Task: estimate the r2SCAN result for TaCrC (Pmmn).
Answer: ΔH$_f$ -0.3 eV/atom

Task: estimate the G0W0@r2SCAN (with r2SCAN's spin-orbit coupling added) result for Bi$_2$ZrO$_6$ (P312).
Answer: calculated minimum direct band gap (G0W0+SOC) 2.26 eV and lowest direct bandgap relative to the fundamental bandgap (one-shot GW with spin-orbit interaction) 0.28 eV

Task: estimate the r2SCAN+rVV10 result for Ag$_5$TiS$_4$ (P4/mmm).
Answer: volume per atom 20 A^3/atom

Q: What does HSE06+D3 give for CrRuO5 (C2/c)?
A: The volume per atom is 12 A^3/atom.